Simulation summary

We ran DFT-PBEsol on CsCl-type ScCd and found that its density of states within about 0.2 eV of the Fermi energy is 1.106 states/eV per atom and its Fermi velocity averaged over the Fermi surface is 3.095 10⁵ m/s. When orthorhombic Fe2RhCo (Cmmm, orthorhombic) ((100) plane strained biaxially by +0.5%) is calculated with PW91, the density of states within about 0.2 eV of the Fermi energy is 0.911 states/eV per atom, the DOS spin polarization near E_F is -62.27 % and the largest single-site spin moment (m_max) is 2.936 μ_B. We ran DFT-PBEsol on a sheet of HfVSe4 (uniaxial strain of +0.5% parallel to the shortest primitive vector) and found that its density of states within about 0.2 eV of the Fermi energy is 0.464 states/eV per atom, its DOS spin polarization near E_F is 74.77 %, its largest single-site spin moment (m_max) is 1.137 μ_B, its energy relative to the unstrained structure is 0.168 meV per atom and its σ_2D (uniaxial, tensile positive) is 0.328 N/m. When tetragonal In2AuAlSb4 (P-4m2, tetragonal) (fixed In2GaAlSb4 cell) is calculated with vdW-DF-cx, the density of states within about 0.2 eV of the Fermi energy is 0.436 states/eV per atom. We ran PBE+D3(BJ) on trigonal CuSb2GaTe5 (P3m1, trigonal) (+3.6% biaxial strain parallel to (0001), zero out-of-plane strain) and found that its density of states within about 0.2 eV of the Fermi energy is 0.338 states/eV per atom and its mean in-plane normal stress in the tension-positive convention is 3.422 GPa. We ran DFT-PBEsol on orthorhombic Ag3Sb (Pmm2, orthorhombic) and found that its density of states within about 0.2 eV of the Fermi energy is 0.279 states/eV per atom and its Fermi velocity averaged over the Fermi surface is 9.510 10⁵ m/s. When cubic NbMo (Pm-3m, cubic) (fixed WMo cell) is calculated with MS2, the density of states within about 0.2 eV of the Fermi energy is 0.540 states/eV per atom and the Fermi velocity averaged over the Fermi surface is 9.093 10⁵ m/s. When Pt2Mo-type VNi2 (Immm) (-1% biaxial strain in the (100) plane) is calculated with DFT-r2SCAN (remark: doubtful: the average over energy may be far from the value at the Fermi level itself, and can even change the other way), the density of states within about 0.2 eV of the Fermi energy is 0.847 states/eV per atom. We ran DFT (LDA) on monoclinic RuCu (C2/m, monoclinic) and found that its density of states within about 0.2 eV of the Fermi energy is 0.844 states/eV per atom and its Fermi velocity averaged over the Fermi surface is 3.276 10⁵ m/s. We ran DFT-PBEsol on trigonal LiCu2H6 (P321, trigonal) and found that its density of states within about 0.2 eV of the Fermi energy is 0.119 states/eV per atom. When HfNbSe4 (C2/m) is calculated with PBE+D3(BJ), the density of states within about 0.2 eV of the Fermi energy is 0.418 states/eV per atom. We ran DFT-r2SCAN on hcp rhenium (under 15 GPa) and found that its density of states within about 0.2 eV of the Fermi energy is 0.770 states/eV per atom and its Fermi velocity averaged over the Fermi surface is 5.992 10⁵ m/s. We ran DFT-PBEsol on Ta2AsP (P-6m2) and found that its density of states within about 0.2 eV of the Fermi energy is 0.148 states/eV per atom, its G_VRH is 124.9 GPa, its polycrystalline Young's modulus (Hill) is 310.7 GPa, its single-crystal elastic constant C11 is 288.0 GPa, its single-crystal elastic constant C12 is 115.8 GPa and its single-crystal elastic constant C13 is 161.3 GPa. We ran PW91 on orthorhombic TaWRu2 (Pmmm, orthorhombic) (under 20 GPa) and found that its density of states within about 0.2 eV of the Fermi energy is 0.957 states/eV per atom and its Fermi velocity averaged over the Fermi surface is 4.633 10⁵ m/s. When GdB6 (Pm-3m) (at 2.5 GPa) is calculated with DFT (LDA) (remark: doubtful), the density of states within about 0.2 eV of the Fermi energy is 0.288 states/eV per atom and the DOS spin polarization near E_F is -71.09 %. We ran DFT-r2SCAN on rhombohedral TaCr3Si4 (R3, rhombohedral) (ε_[0001] = +3%, uniaxial) and found that its density of states within about 0.2 eV of the Fermi energy is 0.815 states/eV per atom. When trigonal Ga2NAs (P3m1, trigonal) (fixed Ga2NP cell) is calculated with DFT-PBEsol, the density of states within about 0.2 eV of the Fermi energy is 0.122 states/eV per atom. We ran DFT (LDA) on tetragonal GeBiGaTe4 (I-4m2, tetragonal) (fixed GeBiSbTe4 cell) and found that its density of states within about 0.2 eV of the Fermi energy is 0.721 states/eV per atom. When CuS (P42/mmc) is calculated with DFT-PBE, the density of states within about 0.2 eV of the Fermi energy is 0.398 states/eV per atom and the Fermi velocity averaged over the Fermi surface is 6.123 10⁵ m/s. When tetragonal ordered LiMnP0.5As0.5 (P4mm, tetragonal) is calculated with DFT-PBEsol, the density of states within about 0.2 eV of the Fermi energy is 0.402 states/eV per atom and the largest single-site spin moment (m_max) is 2.962 μ_B. When tetragonal HfNbC2 (P4/mmm, tetragonal) is calculated with DFT-r2SCAN, the density of states within about 0.2 eV of the Fermi energy is 0.281 states/eV per atom, the Fermi velocity averaged over the Fermi surface is 7.493 10⁵ m/s, the G_VRH is 213.8 GPa, the polycrystalline Young's modulus (Hill) is 512.4 GPa, the single-crystal elastic constant C11 is 553.9 GPa and the single-crystal elastic constant C12 is 170.2 GPa. When Co4Ni3Cu (Pmmm) is calculated with DFT-PBE, the density of states within about 0.2 eV of the Fermi energy is 1.185 states/eV per atom, the DOS spin polarization near E_F is -73.24 % and the largest single-site spin moment (m_max) is 1.771 μ_B. When BaCaMn2Bi4 (P4mm) (+2% biaxial strain in the (100) plane, other dimensions held) is calculated with DFT-PBE (remark: not the ground state; doubtful), the density of states within about 0.2 eV of the Fermi energy is 0.626 states/eV per atom. When WC-type vanadium(III) nitride (P-6m2, hexagonal) (ε_[1-100] = +3%, uniaxial) is calculated with DFT-PBEsol, the density of states within about 0.2 eV of the Fermi energy is 0.166 states/eV per atom, the energy relative to the unstrained structure is 13.18 meV per atom and the uniaxial normal stress (compression negative) is 16.94 GPa. We ran rev-vdW-DF2 on rhombohedral LiAuTaCl6 (R3, rhombohedral) and found that its density of states within about 0.2 eV of the Fermi energy is 0.627 states/eV per atom. When trigonal ScGe2InTe5 (P3m1, trigonal) (under 4 GPa) is calculated with DFT (LDA), the density of states within about 0.2 eV of the Fermi energy is 0.431 states/eV per atom. We ran DFT-r2SCAN on cubic K2PbCuCl6 (Fm-3m, cubic) (under 1.5 GPa) (remark: doubtful) and found that its density of states within about 0.2 eV of the Fermi energy is 0.158 states/eV per atom. We ran GFN1-xTB (tight binding) on SiGe (I-4m2) and found that its density of states within about 0.2 eV of the Fermi energy is 0.441 states/eV per atom and its Fermi velocity averaged over the Fermi surface is 10.25 10⁵ m/s. When B2 CoAl (Pm-3m) is calculated with DFT-PBEsol, the density of states within about 0.2 eV of the Fermi energy is 0.417 states/eV per atom, the Fermi velocity averaged over the Fermi surface is 3.270 10⁵ m/s, the G_VRH is 118.6 GPa, the polycrystalline Young's modulus (Hill) is 295.7 GPa, the single-crystal elastic constant C11 is 303.2 GPa and the single-crystal elastic constant C12 is 139.7 GPa. Experimentally, it has a Young's modulus of 300 GPa (B2, 250 K). We ran DFT (LDA) on hexagonal SbVSe4 (P-6m2, hexagonal) and found that its density of states within about 0.2 eV of the Fermi energy is 0.513 states/eV per atom, its DOS spin polarization near E_F is -30.67 % and its largest single-site spin moment (m_max) is 0.980 μ_B. We ran DFT-PBEsol on HfTiSiGe (Pmm2) and found that its density of states within about 0.2 eV of the Fermi energy is 0.527 states/eV per atom. We ran DFT (LDA) on tetragonal titanium monoaluminide (TiAl) (P4/nmm, tetragonal) (ε_[110] = +1%, uniaxial) and found that its density of states within about 0.2 eV of the Fermi energy is 0.948 states/eV per atom.